Calculated properties

Compound; Case; Functional; E_vac − EF [eV]
PdNb₂S₄Se₂; nanosheet; DFT-r2SCAN; 5.68